DFT results

DFT (r2SCAN) predicts that Cl4GaNa in P212121 has a powder SHG coefficient of 0.14 pm/V, a max. d_SHG (all polarizations parallel) of 0.20 pm/V and a nonlinear optical Miller delta δ_M of 0.030 pm/V.
DFT (r2SCAN) predicts that La2O4 in Amm2 has a frequency of the highest polar LO mode of 843 cm⁻¹.